We ran the RPA on formation and cohesion (on r2SCAN's orbitals) on Ti2ZnN MAX phase and found that its cohesive energy by the RPA is 4.80 eV per atom.